{"compound": "SiFCH3* → SiCH3* + F* on Co/Si-terminated CoSi2(110)", "method": "r²SCAN+rVV10//rev-vdW-DF2", "remark": "the same calculation in rev-vdW-DF2 missed its lab check", "activation barrier from the adsorbed reactant [eV]": 0.67}
{"compound": "gaseous Hf(CH3N(CH3)NH)Cl3", "method": "ωB97X-D3(BJ)", "dipole moment [D]": 5.91}
{"compound": "tetragonal titanium trialuminide", "space_group": "I4/mmm, No. 139", "system": "Sc dopant on an Al site, most favorable crystallographically distinct site, rich conditions limited only by the pure elements or spontaneous vacancies, no other intermetallics or compounds included", "method": "PBEsol on r²SCAN geometries", "remark": "not checked against measurements", "solution energy (Ti-rich, Sc from bulk Sc) [eV]": -0.05, "solution energy (Al-rich, Sc from bulk Sc) [eV]": 0.49}
{"compound": "vacant Si site near the boundary between Si2N2O and a Si(001) substrate", "system": "in Si, 3.5 Å from interface 2, site coordinated by 4 Si, EF at the Si VBM, chemical potential referenced to Si", "method": "r2SCAN meta-GGA", "remark": "one site in one model; includes a wider rearrangement of the stack; the carrier is trapped on other atoms nearby; not checked against measurements", "formation energy (charge -1) [eV]": 3.05}
{"compound": "clean, OH-free siloxane surface of α-quartz SiO2(0001)", "system": "reaction H2 → H* + H* (dissociative adsorption), calculated in a cell of 1.44 square nanometers", "method": "RPBE//r²SCAN+rVV10", "remark": "not checked against measurements", "adsorption energy before reaction (negative if bound) [eV]": 0.01, "reaction energy (from the separated reactants to the product, at the best site found) [eV]": 0.34}
{"compound": "reaction Al(CH3)(Cp)* → Al(CH3)* + (Cp)* on Al-terminated NiAl(100)", "method": "optB88-vdW//rev-vdW-DF2", "remark": "this method puts whole depositions too far uphill; an adsorbate's ring lies on the surface, and has nearly left its metal", "reaction energy (each species adsorbed separately) [eV]": -1.08}
{"compound": "interstitial H at the Σ5 (310)[001] symmetric tilt grain boundary in θ-CuAl2", "system": "areal solute density 1.1 atoms/nm²", "method": "r2SCAN meta-GGA", "remark": "not checked against measurements; may include another fault beside the boundary; the solute's site lies off the boundary plane", "segregation energy from the same sort of site in bulk CuAl2 (negative if bound) (most stable site) [eV]": 0.03}
{"compound": "adsorbed SiH3 on a bare monoclinic ZrO2 (-111) surface", "system": "associative (non-dissociative) adsorption at 0.75 nm⁻²", "method": "r²SCAN+rVV10", "shortest bond from adsorbate Si to surface O [Å]": 1.63, "largest change in Si-H bond length on adsorption [Å]": 0.014}
{"compound": "wurtzite aluminium nitride", "system": "Pt at an interstitial site, charge-neutral", "method": "r2SCAN meta-GGA", "distance from Pt to N (the nearest N) [Å]": 1.98, "stretching force constant between Pt and N (the nearest N) [eV/Å²]": 19.1, "distance from Pt to N (the 2nd nearest N) [Å]": 2.09, "stretching force constant between Pt and N (the 2nd nearest N) [eV/Å²]": 12.8, "distance from Pt to Al (the nearest Al) [Å]": 2.19, "stretching force constant between Pt and Al (the nearest Al) [eV/Å²]": 17.5}
{"compound": "tetragonal PbTiO3", "space_group": "P4mm", "system": "Re on Pb's site", "method": "DD-RSH-CAM", "remark": "this charge state isn't settled", "distance from the Re atom to its nearest neighbour, O (charge +4) [Å]": 1.64, "displacement of the Re atom from the lattice site (charge +4) [Å]": 0.82, "distance from the Re atom to its nearest neighbour, O (charge +2) [Å]": 1.93, "displacement of the Re atom from the lattice site (charge +2) [Å]": 0.63, "distance from the Re atom to its nearest neighbour, O (charge 0) [Å]": 2.02, "displacement of the Re atom from the lattice site (charge 0) [Å]": 1.46}
{"compound": "extra hydrogen atom in an interstitial position near the boundary between HfO2 (amorphous) and WSe2 (monolayer)", "system": "0.4 Å into the monolayer WSe2 from interface 2, bonded to 1 O at charge +1, bonded to 2 Hf at charge -1, Fermi level at the VBM of monolayer WSe2, against H2 molecules", "method": "r²SCAN+rVV10", "remark": "one site in one model; its depth differs with its charge; not checked against measurements", "formation energy (charge -1) [eV]": 1.87}
{"compound": "SiF3-OSi(CH3)3 cluster (model of a silylated oxide or low-k film) undergoing Si-O bond scission by water in aqueous solution", "system": "3 additional explicit water molecules, pure water, associative mechanism", "method": "r²SCAN-D4/SMD//B3LYP-D4", "remark": "this method missed its lab check", "Gibbs energy of the product complex relative to the separated reactants (25 °C) [kJ/mol]": 17.1}
{"compound": "six-coordinate site of α-AlF3(01-12)", "system": "reaction Al* + 3 F* + 2 C2H6(g) → Al vacancy + AlF(C2H5)2(g) + 2 HF(g) at a top Al atom (originally bonded to 6 F), simulation cell with a 1.92 nm² cross-section parallel to the surface", "method": "r²SCAN+rVV10", "remark": "this method missed its lab check on which materials etch", "overall reaction energy per atom removed [eV]": 9.77}
{"compound": "reactant complex of the gas-phase silylation Cu(iPr-amd) + SiHCl3 → Cu(SiCl3) + HiPr-amd", "system": "singlet; HiPr-amd: N,N'-diisopropylacetamidine, iPr-amd: N,N'-diisopropylacetamidinate", "method": "PBE0-D3(BJ)//ωB97X-D3(BJ)", "remark": "not checked against measurements", "enthalpy at 298 K relative to the separated reactants [kJ/mol]": -97.5}
{"compound": "MnCl2(10-14)", "system": "reaction Mn* + 2 Cl* + 2 CH3SH(g) → Mn vacancy + Mn(SCH3)2(g) + 2 HCl(g) at a top Mn atom (originally bonded to 5 Cl), 1.58 nm² cell", "method": "rev-vdW-DF2//r²SCAN+rVV10", "remark": "r2SCAN+rVV10 missed its lab check on which materials etch", "overall reaction energy per atom removed [eV]": 3.64}
{"compound": "substitutional Zn on an Al site near the amorphous Al2O3/amorphous InGa3Zn2O8 interface", "system": "5.2 Å into the amorphous Al2O3 from interface 1, at a site bonded to 6 O, Fermi level at the VBM of amorphous InGa3Zn2O8, against hcp Zn and fcc Al", "method": "HSE06 hybrid DFT", "remark": "one site in one model; a hybrid's energy for a metal is a doubtful reference; not checked against measurements", "formation energy (charge 0) [eV]": 6.38, "formation energy (charge -1) [eV]": 7.76}
{"compound": "diffusion of the pair of substitutional Mo and a vacancy on Al sites along the Σ5 (210)[001] symmetric tilt grain boundary in L12 Al3Sc", "method": "r2SCAN meta-GGA", "remark": "not checked against measurements", "migration barrier (along [001]) [eV]": 1.50, "migration barrier (along [1-20]) [eV]": 1.93, "migration barrier in the easiest direction minus the bulk's [eV]": -0.54, "migration barrier in the easiest direction minus the bulk's, plus the segregation energy [eV]": -1.89}
{"compound": "β-Si3N4(0001) surface terminated with 6.0 NH2 and 6.0 NH per nm²", "system": "band of the Si-N stretch of NH2 bonded to Si (one mode per cell) at the reacting site before the step N-MoCl4* + NH3 → N-MoCl3(NH2)* + HCl (earlier: MoCl5 binds at N-H and loses Cl as HCl; one surface proton had also moved), cell covering 1.5 square nanometres", "method": "r²SCAN+rVV10", "remark": "such values missed their lab check in r2SCAN+rVV10", "harmonic wavenumber [cm-1]": 901, "harmonic wavenumber with D in place of H [cm-1]": 860}
{"compound": "a-In-Zn-O (cation ratio In:Zn = 1:3)", "system": "Zn atom (bonded to 4 O; 3.65 Å from the defect) at interstitial H (charge -1; as H on metal; nearest metals In at 1.8 Å, Zn at 2.5 Å, Zn at 2.6 Å, Zn at 2.7 Å and Zn at 3.2 Å)", "method": "HSE06 on r²SCAN geometries", "remark": "such values missed their lab check; a learned potential made the glass; usually not the lowest form at this charge", "quadrupole coupling C_Q of ⁶⁷Zn [MHz]": -17.2}
{"compound": "interstitial hydrogen in amorphous indium tin zinc oxide (In:Sn:Zn = 1:1:1)", "system": "simulation cell of 150 atoms, sample ID 2", "method": "DD-PBE0", "remark": "a learned potential made the glass; the activation energy is too high, to judge by measurements on In-Ga-Zn oxides", "long-range migration barrier from the deepest site (charge +1) [eV]": 1.53}
{"compound": "bare InAs(110)", "system": "etch step *AsH + HF(g) → F (on 1 In) + *AsH-H (HF splitting its H-F bond; once the site has reacted with 1 HF), 1.57 nm² cell", "method": "r²SCAN+rVV10", "remark": "not checked against measurements; a higher saddle may lie on the way; the saddle covers only a later part of the step", "activation barrier (from the adsorbed state) [eV]": 1.17, "transition-state energy (relative to the separated reactants) [eV]": -0.03}
{"compound": "CH3OH* on CO-precovered Mo(110), 12.5 CO nm⁻²", "system": "1.12 nm² of surface per periodic cell", "method": "optB88-vdW//rev-vdW-DF2", "remark": "the same calculation in rev-vdW-DF2 missed its lab check on clean surfaces", "adsorption energy (negative if bound) [eV]": -0.41, "change in adsorption energy from the clean surface (positive if weaker) [eV]": 0.46}
{"compound": "aqueous [Cd(CH2N5)2(H2O)4] complex", "system": "distorted octahedral, singlet, ligand bound by 2 ring N; ligand, in any protonation state: 5-aminotetrazolate", "method": "B3LYP-D4/C-PCM with no outer waters", "highest harmonic wavenumber [cm-1]": 3806}
{"compound": "fluorinated hexagonal La2O3(0001), with 15.0 F per nm²", "system": "band of the symmetric La-F stretch of F bonded to two La (mixed with the antisymmetric La-F stretch of F bonded to four La; antisymmetric La-F stretch of F bonded to three La; one mode per cell), 1.2 nm² cell", "method": "r²SCAN+rVV10", "remark": "such values missed their lab check in r2SCAN+rVV10; one of several forms of this termination; less sure, as it couples to atoms that were held", "harmonic wavenumber [cm-1]": 342}